Calculated properties

formula & system & theory & remark & result \\
\hline
c-[CCCH(O)CHCHCH]* → CHCHCHCCCHO* on Ir(211) & - & optB88-vdW//rev-vdW-DF2 & the same calculation in rev-vdW-DF2 missed its lab check & activation barrier from the adsorbed reactant 0.83 eV \\
reaction Ru(chd)(CO)3* → Ru(CO)3* + chd* on Ru(10-15) & chd: 1,3-cyclohexadiene & optB88-vdW//rev-vdW-DF2 & the same calculation in rev-vdW-DF2 missed its lab check; it probably has a faster way to split; DFT didn't follow the whole path & activation barrier from the adsorbed reactant 0.73 eV; energy of the transition state relative to the gas-phase reactant -3.07 eV \\